First-principles data

Task: estimate the r2SCAN on r2SCAN+rVV10 geometries result for a surface Mo atom (bonded to 2 O and 10 Mo, and to Cl of the adsorbate; 1.1 Å below the adsorbate-free surface's top heavy atom; one of 2 alike) beside reacted TaCl5 (split into Cl4Ta (on Mo and O) and Cl (on Mo)) on Mo(110)-(2×1) with 0.5 ML of O in threefold hollow sites (adsorption density 0.89 nm⁻²) (remark: other products may be lower).
Answer: Bader charge of Mo (ground state) 0.67 e, Bader charge of Mo (with the core hole, counting its charge) 0.21 e and range of the initial-state Mo 3d5/2 shifts over the like atoms (highest less lowest) 0.18 eV